Simulation summary

Compound, Symmetry, Functional, Result
tetragonal Y2Pt3AgGa4, "P-4m2, tetragonal", r²SCAN, rigidity modulus 29.4 GPa; E-modulus 82.0 GPa; Poisson's ratio 0.39; density 10.2 g/cm3; K 127 GPa; A_U 0.32
cubic BaCoGa3, "Pm-3m, cubic", r²SCAN, B_0 70 GPa
monoclinic C4H6O2N2, "Pc, monoclinic", r²SCAN, r²SCAN energy gap without spin-orbit interaction 5.27 eV
Sc4SnCBi, Cmcm, r²SCAN, B_0 80 GPa
tetragonal Sr2ZnO2BrCl, "I4mm, tetragonal", r²SCAN shifted to the HSE06 gap, n_∞ 1.87; clamped-ion dielectric permittivity ε(∞) 3.50; real part of the complex refractive index at 589 nm 1.90; optical anisotropy Δn in the long-wavelength limit 0.017; birefringence (λ = 589 nm) 0.018; V-number 39
triclinic C6H2O2N2Cl2, "P-1, triclinic", r²SCAN+rVV10, shortest C–H bond length 1.08 Å; shortest O–N bond length 1.21 Å; shortest C–N bond length 1.32 Å; nearest-neighbour spacing d(C–C) 1.37 Å; shortest C–Cl bond length 1.71 Å
trigonal La2O2(CN2) (lanthanum oxycyanamide), "P-3m1, trigonal", GW (G0W0 from r²SCAN), calculated E_g (direct) 5.73 eV; quasiparticle weight at the valence band maximum 0.78; quasi-particle pole strength at the conduction band bottom 0.85; calculated band gap in the presence of spin-orbit coupling 5.70 eV; calculated smallest direct gap including spin–orbit coupling (SOC) 5.70 eV
tetragonal BaMgBiF, "P4/nmm, tetragonal", r²SCAN+rVV10, density-of-states mass of conduction electrons 0.43 m_0; 300 K effective density of conduction-band states N_C 7.1e+18 cm^-3; ΔE to next CB 0.59 eV; hole effective mass 0.54 m_0; DOS effective mass m*_DOS (holes) 3.7 m_0; effective density of states at the valence band edge at 300 K 1.8e+20 cm^-3